Simulation summary

When an interstitial Pd atom in amorphous hydrogenated silicon nitride, a-SiN:H, containing 20 at.% H (in charge state +1, E$_F$ = (E$_{VBM}$ + E$_{CBM}$)/2, averaged over the most favourable site per cell) is calculated with HSE06 on r2SCAN geometries (remark: not checked against measurements; the glass is a bond-switching model), the solution energy (against a free Pd atom) is -1.36 eV. We ran DFT (r2SCAN) on a substitutional Pd impurity at the Si site (PdSi) in tetragonal MoSi$_2$ in I4/mmm (remark: not checked against measurements; may not be converged with the cell's size) and found that its solution energy (against bulk Pd and bulk Si) is 2.31 eV. We ran DFT (r2SCAN) on a substitutional Cr impurity at the Pt site (CrPt) in cubic Al$_2$Pt in Fm-3m (remark: not checked against measurements) and found that its solution energy (against bulk Cr and bulk Pt) is 4.16 eV. When Sn interstitial in a-W$_2$N (relaxation started from the biggest holes in the network, averaged over sites) is calculated with PBEsol on r2SCAN geometries (remark: not checked against measurements; a learned potential made the glass; an estimate, as the glass settled further at some sites; the glass settled further at some sites), the solution energy (against bulk Sn) is 0.88 eV.